Q: What does LDA give for C10H8BrN3O2 (space group P21/m) (remark: doubtful: it includes the strain energy of another functional's geometry)?
A: The enthalpy of formation is -0.14 eV atom⁻¹.

Q: What does GW (G0W0@HSE06) give for Si3H12AlN (space group R3m)?
A: The computed smallest direct gap is 7.537 eV.

Task: estimate the EAM (force field) result for Fe2Pd3Ni3 (space group Pm) (biaxially strained by -0.75% in the (001) plane).
Answer: E_strained − E_unstrained 0.940 meV/atom and mean in-plane stress σ_∥ (positive = tensile) -1.137 GPa

Task: estimate the r2SCAN result for Nb3Mo2Al (space group P4/mmm).
Answer: mean atomic volume 16.8 Å3/atom